Computed values

Task: estimate the DFT (LDA) result for monoclinic ordered AlI<sub>0.5</sub>Br<sub>0.5</sub> (#12) (remark: doubtful: it includes the strain energy of another functional's geometry).
Answer: formation energy per atom -0.56 eV/atom

Task: estimate the DFT (r2SCAN) result for hexagonal Mn<sub>3</sub>SnGe<sub>2</sub> (#191).
Answer: formation energy per atom -0.08 eV/atom

Q: What does r2SCAN+D3(BJ)-ATM give for Y2InGaN4 (Amm2)?
A: The formation energy per atom is -0.93 eV/atom.

Q: What does DFT-PBEsol give for cubic Cu<sub>2</sub>Ge (#225)?
A: The formation energy per atom is 0.13 eV/atom.

Task: estimate the PET-OMat-S (machine-learned potential) result for tetragonal ordered Pd<sub>2</sub>Si<sub>0.75</sub>Ge<sub>0.25</sub> (#107).
Answer: formation energy per atom -0.59 eV/atom

Task: estimate the DFT (LDA) result for orthorhombic Mg<sub>2</sub>PtO<sub>4</sub> (#65) (remark: doubtful: it includes the strain energy of another functional's geometry).
Answer: formation energy per atom -2.11 eV/atom

Task: estimate the SevenNet-0 (machine-learned potential) result for orthorhombic ordered CdS<sub>0.25</sub>Se<sub>0.75</sub> (#47).
Answer: formation energy per atom -0.48 eV/atom

Q: What does DFT-PBEsol give for antiferroelectric sodium cyanide?
A: The formation energy per atom is -0.15 eV/atom.
Experiment gives NaCN (Fm-3m) a formation enthalpy of -89.79 kJ/mol (298 K).